Simulation summary

PBE0@PBE run on WIn6O12 (R-3), +5.4% shear deformation between [1-100] and [0001] finished: calculated bandgap energy = 4.26 eV
optB86b-vdW run on In3Pd2Y3 (P-62m), under biaxial strain of -2.4% in the (0001) plane (remark: doubtful) finished: electronic DOS in a window of about ±0.2 eV centered on the Fermi energy = 0.699 states/eV per atom